polar orthorhombic (Pca2_1) HfO2, Mg on 3.12% of cation sites, compensating O vacancies on 1.56% of O sites, uncompensated O vacancies on 1.56% of O sites (relaxed lattice parameters and positions (zero stress), one Hf31MgO62 SQS, no configurational averaging) was studied in r2SCAN+rVV10, where its mass density equals 10.299 g cm⁻³ and its ω_eff of the polar phonons equals 311 cm^-1.
polar orthorhombic (Pca21) Hf0.5Zr0.5O2 with S on 1.56% of the anion sites (relaxed lattice parameters and positions (zero stress), one Hf16Zr16O63S SQS, no configurational averaging) was studied in r2SCAN+rVV10, where its mass density equals 8.229 g cm⁻³ and its ω_eff of the polar phonons equals 305 cm^-1.
La,Si-codoped polar orthorhombic (Pca2_1) HfO2 with La on 12.5% and Si on 6.25% of the cation sites and compensating vacancies on 3.12% of the O sites (relaxed lattice parameters and positions (zero stress), one Hf26La4Si2O62 SQS, no configurational averaging) was studied in r2SCAN+rVV10, where its mass density equals 9.420 g cm⁻³ and its ω_eff of the polar phonons equals 277 cm^-1.
amorphous Mo60Si15C25 (melt-quenched) was studied in GGA-PBEsol (remark: some light atoms bonded to each other; a learned potential made the glass), where its mass density equals 8.37 g cm⁻³.
solid Ti(C12H14NO)2(NMe2)2 (C12H14NO has SMILES CC([O-])=CC(C)=Nc1ccc(C)cc1) (molecular crystal, P21/c symmetry, primitive-cell Z = 4, hypothetical structure with the Hf analogue as template) was studied in rev-vdW-DF2, where its ρ equals 1.261 g cm⁻³ and its unique-axis cell parameter equals 9.065 Å.
Within GGA-PBEsol, amorphous Mo36Si54C10 (melt-quenched) (remark: some light atoms bonded to each other; a learned potential made the glass) is found to have a mass density of 6.11 g cm⁻³.
Ta60N15O25 in the amorphous state (liquid-quenched) was studied in GGA-PBEsol (remark: a learned potential made the glass), where its mass density equals 13.5 g cm⁻³.
Ti30Al45C25 in the amorphous state (liquid-quenched) was studied in GGA-PBEsol (remark: some light atoms bonded to each other; a learned potential made the glass), where its mass density equals 3.62 g cm⁻³.
Randomly placed Cl atoms on Cu sites in Cu (Fm-3m) (5.8 per 100 lattice sites) was studied in GGA-PBEsol, where its ρ equals 8.73 g cm⁻³ and its volume dilatation referred to a perfect lattice of as many sites (uncertain by no less than 0.5 percentage points) equals 4.6 %.
Within GGA-PBEsol, random substitution of molybdenum by rhenium in molybdenum (Mo) (Im-3m) (concentration of 25.0 per 100 host sites) is found to have a ρ of 13.1 g cm⁻³ and a volume dilatation referred to a perfect lattice of as many sites (uncertain by no less than 0.5 percentage points) of -1.0 %.
P42/nmc tetragonal HfO2 containing 9.38% aluminum and 9.38% phosphorus on the metal sites (relaxed lattice parameters and positions (zero stress), one Hf26Al3P3O64 SQS, no configurational averaging) was studied in r2SCAN+rVV10 (remark: the tetragonal cell is distorted, and is tetragonal only on average), where its mass density equals 9.322 g cm⁻³.
Within rev-vdW-DF2, solid Na4(C8H6F6NO)4 (C8H6F6NO has SMILES C=CCN=C(C=C([O-])C(F)(F)F)C(F)(F)F) (ordered representation of a disordered molecular crystal, in space group P21/c, primitive cell containing 4 formula units) is found to have a ρ of 1.705 g cm⁻³ and a unique-axis cell parameter of 21.306 Å.
amorphous Ti60Al15O25 (melt-quenched) was studied in GGA-PBEsol (remark: a learned potential made the glass), where its mass density equals 4.43 g cm⁻³.
amorphous Mo45N30O25 (melt-quenched) was studied in GGA-PBEsol (remark: a learned potential made the glass), where its mass density equals 7.16 g cm⁻³.
Ti48Si12C40 in the amorphous state (liquid-quenched) was studied in GGA-PBEsol (remark: some light atoms bonded to each other; a learned potential made the glass), where its mass density equals 4.44 g cm⁻³.
Within r2SCAN+rVV10, the P21/c monoclinic phase of ZrO2 with Sn dopants occupying 6.25% of cation sites (lattice-matched to the polar phase's (111) plane under +2% biaxial strain, own minimum-energy orientation, cation disorder from a single Zr30Sn2O64 SQS) is found to have a mass density of 6.114 g cm⁻³ and an ω_eff of the polar phonons of 340 cm^-1.
the P21/c monoclinic phase of Hf0.5Zr0.5O2 with Sc dopants on 12.5% of cation sites and Mo co-dopants on 6.25% (relaxed lattice parameters and positions (zero stress), one Hf13Zr13Sc4Mo2O64 SQS, no configurational averaging) was studied in r2SCAN+rVV10, where its mass density equals 7.436 g cm⁻³ and its ω_eff of the polar phonons equals 341 cm^-1.
the P21/c monoclinic phase of Hf0.5Zr0.5O2 with Ti dopants occupying 12.5% of cation sites (lattice-matched to the polar phase's (111) plane under +2% biaxial strain, own minimum-energy orientation, cation disorder from a single Hf14Zr14Ti4O64 SQS) was studied in r2SCAN+rVV10, where its mass density equals 7.867 g cm⁻³ and its ω_eff of the polar phonons equals 324 cm^-1.
Randomly placed S atoms on Si sites in TiSi2 (Fddd) (2.9 per 100 lattice sites, or 4% of the Si sites) was studied in GGA-PBEsol, where its ρ equals 4.20 g cm⁻³ and its volume dilatation referred to a perfect lattice of as many sites (uncertain by no less than 0.5 percentage points) equals -0.1 %.
Random substitution of silicon by nickel in dinickel silicide (Ni2Si) (Pnma) (36% of Si sites or 12.0 defects per 100 total sites, initial magnetic moments parallel) was studied in GGA-PBEsol (remark: a cell changed shape, which a film might not allow), where its ρ equals 8.31 g cm⁻³ and its volume dilatation referred to a perfect lattice of as many sites (uncertain by no less than 0.5 percentage points) equals -1.5 %.
Within GGA-PBEsol, Al3V in the amorphous state (melt-quenched, ferromagnetic initial moments) (remark: a learned potential made the glass) is found to have a mass density of 3.53 g cm⁻³ and a volume change from the I4/mmm crystal with as many atoms (uncertain by 0.5 points or more) of 7.6 %.
Within GGA-PBEsol, random substitution of iridium by gallium in iridium (Ir) (Fm-3m) (concentration of 2.9 per 100 host sites) is found to have a ρ of 22.2 g cm⁻³ and a volume dilatation referred to a perfect lattice of as many sites (uncertain by no less than 0.5 percentage points) of 0.0 %.
amorphous Ti48Al12O40 (melt-quenched) was studied in GGA-PBEsol (remark: a learned potential made the glass), where its mass density equals 4.36 g cm⁻³.
amorphous Ru72Ta18N10 (melt-quenched) was studied in GGA-PBEsol (remark: a learned potential made the glass), where its mass density equals 12.9 g cm⁻³.